First-principles data

TiSn2VSe3S5 (space group Pm) by r²SCAN+D3(BJ) => mean distance from the V site to its 6 nearest neighbours 2.459 Å
Na2AlVO4 (space group P2/m) by r2SCAN (remark: not the ground state) => mean distance from the V site to its 6 nearest neighbours 2.029 Å
ZrVSe4 (space group P2/m) by r²SCAN+rVV10 => mean distance from the V site to its 6 nearest neighbours 2.549 Å
HfV2Se6 (space group C2/m) by r²SCAN+rVV10 => mean distance from the V site to its 6 nearest neighbours 2.528 Å
ordered ZrVSi0.25Ge0.75 (space group Pm) by r2SCAN => mean distance from the V site to its 6 nearest neighbours 2.590 Å
CrV3P4 (space group Pm) by PBEsol => mean distance from the V site to its 6 nearest neighbours 2.400 Å
HfV2N3 (space group P2_1/m) by PBEsol => mean distance from the V site to its 6 nearest neighbours 2.104 Å
VW3S4Te4 (space group Pm) by r²SCAN+D3(BJ) => mean distance from the V site to its 6 nearest neighbours 2.518 Å
TiV2TaC4 (space group P2/m) by r2SCAN => mean distance from the V site to its 6 nearest neighbours 2.111 Å
GaVO4 (space group P2/c) by r2SCAN => mean distance from the V site to its 6 nearest neighbours 1.886 Å